formula & symmetry & functional & rigidity modulus [GPa] & modulus of elasticity in tension [GPa] \\
\hline
BeMn$_2$Si$_3$ & I4$_1$md & DFT-r2SCAN & 190 & 443 \\